[r2SCAN+rVV10] ZrO₂ in the tetragonal P42/nmc phase with 3.12% gallium and 3.12% vanadium substitution on the cation sublattice, relaxed lattice parameters and positions (zero stress), one Zr₃₀GaVO₆₄ SQS, no configurational averaging: effective number of nearest neighbors of Ga = 4.1, average bond distance of Ga to its bonded neighbors = 1.909 Å, effective number of nearest neighbors of Zr = 6.6, average bond distance of Zr to its bonded neighbors = 2.146 Å, effective number of nearest neighbors of V = 4.0, average bond distance of V to its bonded neighbors = 1.745 Å
[r2SCAN+rVV10] magnesium and germanium co-doped GaN, rocksalt phase, at 16.7% and 16.7% of the cation sites, respectively, relaxed lattice parameters and positions (zero stress), one Ga₃₂Mg₈Ge₈N₄₈ SQS, no configurational averaging: effective number of nearest neighbors of Ga = 5.9, average bond distance of Ga to its bonded neighbors = 2.104 Å, effective number of nearest neighbors of Ge = 5.9, average bond distance of Ge to its bonded neighbors = 2.031 Å, effective number of nearest neighbors of Mg = 6.0, average bond distance of Mg to its bonded neighbors = 2.173 Å
[r2SCAN+rVV10] layered hexagonal phase of GaN containing lithium at 12.5% and zirconium at 25% of the cation sites, constrained to stay flat, relaxed lattice parameters and positions (zero stress), one Ga₃₀Zr₁₂Li₆N₄₈ SQS, no configurational averaging: effective number of nearest neighbors of Ga = 3.8, average bond distance of Ga to its bonded neighbors = 1.983 Å, effective number of nearest neighbors of Li = 4.3, average bond distance of Li to its bonded neighbors = 2.141 Å, effective number of nearest neighbors of Zr = 4.5, average bond distance of Zr to its bonded neighbors = 2.101 Å
[r2SCAN+rVV10] zinc and tin co-doped zinc blende GaN, 8.33 at.% Zn and 8.33 at.% Sn on the cation sublattice, relaxed lattice parameters and positions (zero stress), one Ga₄₀Zn₄Sn₄N₄₈ SQS, no configurational averaging: effective number of nearest neighbors of Ga = 4.0, average bond distance of Ga to its bonded neighbors = 1.947 Å, effective number of nearest neighbors of Sn = 4.0, average bond distance of Sn to its bonded neighbors = 2.050 Å, effective number of nearest neighbors of Zn = 4.0, average bond distance of Zn to its bonded neighbors = 2.022 Å